{"compound": "tetragonal SrCaZr₂O₆", "space_group": "#123", "method": "r²SCAN", "calculated minimum direct band gap [eV]": 4.211}
{"compound": "monoclinic SiC", "space_group": "#8", "method": "r²SCAN", "average of the 4 shortest interatomic distances from the C site [angstrom]": 1.837}
{"compound": "tetragonal PbHfN₂", "space_group": "#129", "method": "HSE06", "calculated minimum direct band gap [eV]": 1.284, "directionally averaged hole effective mass (harmonic mean) [m₀]": 0.270}
{"compound": "Al3As2Sb", "space_group": "Immm", "method": "PBEsol+D3", "remark": "doubtful: it includes the strain energy of another functional's geometry", "ΔE_f [eV/atom]": -0.15}
{"compound": "rhombohedral Al₇P₂As₄Sb", "space_group": "#160", "system": "at a pressure of 4 GPa", "method": "TM", "remark": "doubtful: the gap is so narrow that the bands may be crossed or inverted", "calculated minimum direct band gap [eV]": 1.071}
{"compound": "CSe2", "space_group": "P42/mnm", "method": "r²SCAN+rVV10", "volume per atom [Å3/atom]": 29.9}
{"compound": "PdAu2", "space_group": "C2/m", "system": "-2.4% uniaxial strain along [010]", "method": "GGA-PBEsol", "calculated VBM–CBM gap [eV]": 0.00}
{"compound": "tetragonal SrZrO₃", "space_group": "#140", "system": "at a pressure of 3 GPa", "method": "r²SCAN", "lattice parameter along the a axis [angstrom]": 5.736, "lattice constant c [angstrom]": 8.331, "theoretical density [g/cm³]": 5.496, "average nearest-neighbor distance [angstrom]": 2.186, "shortest center-to-vertex distance in the Zr coordination polyhedron [angstrom]": 2.083, "longest Zr bond length in the first coordination shell [angstrom]": 2.084, "experiment": "SrZrO3 (tetragonal perovskite, I4/mcm) at ambient pressure: density = 5.3 g/cm³ (1173 K, theoretical density); SrZrO3 (tetragonal, I4/mcm) at ambient pressure: a = 5.85, c = 8.295 Å (high-temperature form, above 900 C)"}
{"compound": "tetragonal LiAlS₂", "space_group": "#122", "method": "HSE06", "volume per atom [Å3/atom]": 19.7}
{"compound": "cubic Cs₂InBiI₆", "space_group": "#225", "system": "-3% (111) biaxial strain", "method": "PET-OMAD-S (machine-learned potential)", "strain energy per atom [meV atom⁻¹]": 0.998, "half-trace of the in-plane stress tensor (compression negative) [GPa]": -0.377}
{"compound": "trigonal TiNbInC", "space_group": "#164", "system": "fixed HfNbInC cell", "method": "MACE-MPA-0 (machine-learned potential)", "elastic stiffness c44 [GPa]": 56.07, "Hill-averaged Poisson ratio": 0.226, "isotropic aggregate V_P [km s⁻¹]": 5.343, "polycrystalline transverse sound velocity [km s⁻¹]": 3.181, "elastic Debye temperature θ_D [K]": 407.7}
{"compound": "triclinic C₁₈H₁₀Cl₂O₂S₂", "space_group": "#2", "method": "TASK", "remark": "doubtful", "m_e* [m₀]": 5.88}
{"compound": "tetragonal Ti₄CrMoFe₂", "space_group": "#123", "method": "GGA-PBEsol", "compression modulus [GPa]": 193}
{"compound": "BaAu2Si", "space_group": "P63/mmc", "method": "PET-OMAD-S (machine-learned potential)", "compression modulus [GPa]": 59}
{"compound": "TlI-type SnS", "system": "+2% (010) biaxial strain, out-of-plane dimension fixed", "method": "GGA-PBEsol", "strain energy per atom [meV atom⁻¹]": 7.783, "half-trace of the in-plane stress tensor (compression negative) [GPa]": 2.645}
{"compound": "monoclinic Mg₃Cd₂HgTe₆", "space_group": "#8", "system": "uniaxial [100] strain of +1.5%", "method": "GGA-PBEsol", "volume per atom [Å3/atom]": 34.0}
{"compound": "trigonal PbFe₂F₆", "space_group": "#162", "method": "r²SCAN+rVV10", "DOS within ~0.2 eV of E_F [states/eV per atom]": 0.890, "spin polarization near E_F [%]": -100, "max. atomic spin moment m_s [μB]": 3.718}
{"compound": "orthorhombic Ni₅Si₃", "space_group": "#65", "method": "RPA@PBEsol", "remark": "doubtful: it includes the strain energy of another functional's geometry", "ΔE_f [eV/atom]": -0.37}
{"compound": "monoclinic Mg₂ZrGeN₄", "space_group": "#10", "method": "GGA-PBEsol", "ΔE_f [eV/atom]": -0.90}
{"compound": "orthorhombic Rh₃CuZn₄", "space_group": "#63", "method": "r²SCAN", "DOS within ~0.4 eV of E_F [states/eV per atom]": 0.308}
{"compound": "rhombohedral GaCoF₆", "space_group": "#148", "system": "at a pressure of 5 GPa", "method": "LDA", "DOS within ~0.2 eV of E_F [states/eV per atom]": 0.881, "spin polarization near E_F [%]": -99.82, "max. atomic spin moment m_s [μB]": 3.035}
{"compound": "orthorhombic RuPt₄NiAl₄", "space_group": "#38", "method": "HSE06", "volume per atom [Å3/atom]": 14.5}
{"compound": "monoclinic Hf₃ZrPd₄Ge₄", "space_group": "#6", "system": "-1% (001) biaxial strain", "method": "PET-OMat-S (machine-learned potential)", "volume per atom [Å3/atom]": 16.9}
{"compound": "triclinic C₁₀H₁₅N₃O₈", "space_group": "#1", "method": "r²SCAN+D3(BJ)", "remark": "doubtful", "m_e* [m₀]": 5.13}
{"compound": "orthorhombic Ga₂AlAs₃", "space_group": "#22", "system": "fixed Ga₂AlSb₃ cell", "method": "HSE06", "DOS within ~0.2 eV of E_F [states/eV per atom]": 0.333}
{"compound": "tetragonal TaNbMn₂Ni₄", "space_group": "#123", "system": "+1% axial strain along [001] at fixed cross-section", "method": "r²SCAN", "magnetization M [μB per atom]": 0.71}
{"compound": "Zn3HgSe4", "space_group": "Pmm2", "system": "Pm order", "method": "r²SCAN", "energy per atom referenced to the Pmm2 atomic arrangement [meV atom⁻¹]": 0.001}
{"compound": "rhombohedral CdBe₂S₂Se", "space_group": "#160", "method": "r²SCAN", "m_e* [m₀]": 0.28}
{"compound": "trigonal Ca₃Ag₂Sn₂As₄", "space_group": "#164", "method": "HSE06", "calculated VBM–CBM gap [eV]": 0.00}
{"compound": "orthorhombic Ta₆V₂Pd", "space_group": "#71", "system": "uniaxial [010] strain of +1%", "method": "HSE06", "volume per atom [Å3/atom]": 16.7}
{"compound": "rhombohedral Zr₂AuIn₃", "space_group": "#166", "method": "vdW-DF-cx", "DOS within ~0.2 eV of E_F [states/eV per atom]": 0.615}
{"compound": "trigonal Na₂BeGeSb₂", "space_group": "#156", "method": "r²SCAN0", "calculated minimum direct band gap [eV]": 2.143, "median of the energy distribution of optical transitions [eV]": 4.252}